ordered Hg$_{0.5}$Zn$_{0.5}$Te in Cm, #8, electrons by HSE06 + SOC => Seebeck coefficient S at T = 600 K and doping concentration 1e+18 cm⁻³ -246 μV K⁻¹, Seebeck coefficient S at T = 600 K and doping concentration 1e+19 cm⁻³ -96 μV K⁻¹
HgAl$_{2}$Te$_{4}$ in I$\bar{4}$, #82, holes by HSE06 + SOC => Seebeck coefficient S at T = 600 K and doping concentration 1e+18 cm⁻³ 570 μV K⁻¹, Seebeck coefficient S at T = 600 K and doping concentration 1e+19 cm⁻³ 378 μV K⁻¹, Seebeck coefficient S at T = 600 K and doping concentration 1e+20 cm⁻³ 213 μV K⁻¹, Seebeck coefficient S at T = 600 K and doping concentration 1e+21 cm⁻³ 89 μV K⁻¹
Sr$_{2}$SnS$_{4}$ in Ama2, #40, electrons by HSE06 + SOC => Seebeck coefficient S at T = 600 K and doping concentration 1e+18 cm⁻³ -490 μV K⁻¹, Seebeck coefficient S at T = 600 K and doping concentration 1e+19 cm⁻³ -295 μV K⁻¹, Seebeck coefficient S at T = 600 K and doping concentration 1e+20 cm⁻³ -128 μV K⁻¹, Seebeck coefficient S at T = 600 K and doping concentration 1e+21 cm⁻³ -44 μV K⁻¹
Ba$_{2}$MgB$_{2}$S$_{6}$ in C2/m, #12, electrons by r2SCAN + SOC => Seebeck coefficient S at T = 600 K and doping concentration 1e+18 cm⁻³ -614 μV K⁻¹, Seebeck coefficient S at T = 600 K and doping concentration 1e+19 cm⁻³ -416 μV K⁻¹, Seebeck coefficient S at T = 600 K and doping concentration 1e+20 cm⁻³ -223 μV K⁻¹, Seebeck coefficient S at T = 600 K and doping concentration 1e+21 cm⁻³ -63 μV K⁻¹